Q: What does DFT (PBE) give for O substituting for P in GaP [P3m1] (1 in 18) (remark: doubtful)?
A: The total magnetization of the cell is 0.230 Bohr magnetons and the maximum local spin moment is 0.014 Bohr magnetons.

Task: estimate the r²SCAN+rVV10 result for Al substituting for Sn (next to 3 Si and 1 Sn) in Sn2Ge3Si3 [P1] (1 in 8).
Answer: ΔE_sub 0.20 eV

Task: estimate the DFT (r2SCAN) result for Hg replacing In in InGaN2 [P3m1, No. 156] (1 in 9).
Answer: maximum local spin moment 0.166 Bohr magnetons

Q: What does DFT (r2SCAN) give for Bi replacing Ge (site 3 of 3) in SnSi6Ge7 [R3, No. 146] (1 in 21) (remark: doubtful: it includes the strain energy of another functional's geometry)?
A: The ΔE_sub is 1.80 eV.